At the DFT-r2SCAN level, cubic ZrPt2In (Fm-3m, No. 225) shows a volume per atom of 18.1 Å3/atom. According to DFT-HSE06, trigonal GaB2P2Sb (P3m1, No. 156) has a volume per atom of 16.6 Å3/atom.